the mean of r2SCAN and BEEF-vdW gives the oxygen left on a one-atom-thick ruthenium overlayer on the (111) face of platinum by an exposure of 300 L to O$_2$ at 600 K a differential E$_{ads}$(O) at final coverage of -2.01 eV and an average adsorption energy per O atom of -2.58 eV.
kinetic Monte Carlo on BEEF-vdW (VASP) predicts that O/Ru(0001) at +2% strain after exposure to 30 L of O$_2$ at 400 K has a surface coverage of O atoms of 0.74 ML.
hybrid DFT (HSE06) predicts that Si(110)/SiO$_2$ interfacial S hopping (path Ge–Si¹⁺–O, Ge replacing Si⁰, model C, entry 45, r(Si–Si) = 2.39 Å, θ(Si–O–Si) = 141°) has a defect formation energy E$_{form}$, taking the atom in crystalline silicon as the reference of -0.58 eV, a site energy difference (final site minus initial site) of 1.34 eV and a migration barrier of 1.72 eV.
r2SCAN (CP2K, relaxed, arrangements: 3, test path: True) gives As hopping along Si²⁺-O-Si⁴⁺ at a Si(111)/SiO2 interface, model A (across 5: Si-O-Si 130°) at +0.4% strain a migration barrier of 0.9 eV.
DFT (r2SCAN) predicts that a Σ9(221) grain boundary in Ir with its roomy atom taken out has a segregation energy per point defect of -1.23 eV, a GB energy of 1.46 J m⁻², an excess free volume of 0.412 angstrom and a specific grain boundary resistance of 0.689 fΩ m².
a tunnelling model on HSE06+SOC predicts that a-Ti$_{0.50}$(Si,Ge)0.50/Si$_{0.5}$Ge$_{0.5}$ (wide contact sample 3, dopant: S on Ge, plane 5, site 8, NN: 1 Ge, 3 Si) has a log₁₀ of the contact resistance-area product in Ω·cm² of -9.29.
PET-MAD (a learned potential) predicts that a Σ3 twist (110) grain boundary in Cu with S for its tight atom has a segregation energy per point defect of -0.59 eV and an excess free volume of 0.691 angstrom.
HSE06 (CP2K, on relaxed structures) predicts that oxygen diffusion via the Si⁰-Si²⁺-O pathway in Si(001)/SiO$_2$ interface model A (entry 12, d(Si-Si) = 2.33 Å, ∠Si-O-Si = 138°) has a defect formation energy E$_{form}$, taking the atom in crystalline silicon as the reference of -0.44 eV.
kinetic Monte Carlo on the mean of r2SCAN and BEEF-vdW gives oxygen on Ta(110), after 30 L of O2 at 400 K (remark: a saddle wasn't confirmed) a surface coverage of O atoms of 0.76 ML.
kinetic Monte Carlo on r2SCAN (VASP) predicts that O/Mo(110) (3 L O$_2$ at 350 K) has a surface coverage of O atoms of 0.09 ML.
HSE06+SOC predicts that Se for Si in plane 5 (site 8, with 4 Si as neighbours) at a contact of amorphous Ti0.50Si0.50 on Si, wide sample 1 has a segregation energy E$_{seg}$ from the bulk of -0.2 eV and a change in electron barrier height (ΔΦ$_B$,n) of -0.362 eV.
ωB97M-V (Psi4, def2-TZVPD) gives the loss of CO$_2$ from F(H$_3$SiO)$_2$Si–OCOF an E$_{act}$ of 0.952 eV and a net energy change on reaction of -0.860 eV.
r2SCAN (VASP, relaxed) gives Ga substituting for Si in plane 5 (site 2, 4 Si neighbors) at the a-Ti$_{0.50}$Si$_{0.50}$/Si interface, sample 1 a segregation energy E$_{seg}$ from the bulk of -0.59 eV, a change in electron barrier height (ΔΦ$_B$,n) of 0.811 eV and a dopant-induced volume change of -0.0319 Å3.
r2SCAN (VASP, four layers) predicts that O on Re(0001) under +3% strain has an adsorption energy of atomic oxygen at 1/4 monolayer coverage of -3.94 eV.
r2SCAN (VASP, free layers: 2, k points: 18, layers: 4, spin orbit: False, vacuum ang: 18) predicts that O$_{ads}$ on Rh/Re(0001) capped with one monolayer of Tc has an adsorption energy of atomic oxygen at 1/4 monolayer coverage of -4.10 eV and a work function at 1/4 ML relative to the clean surface of -0.03 eV.
DFT (r2SCAN) gives Sb for Si in plane 1 (site 2, with 3 Co and 4 Si as neighbours) at a contact of amorphous Co0.50Si0.50 on Si, sample 1 a dopant-induced volume change of 5.79 Å3, a residual energy E$_{res}$ after removing the dopant of 0.00034 eV and a magnitude of the residual volume change ΔV$_{res}$ after dopant removal of 0.098 Å3.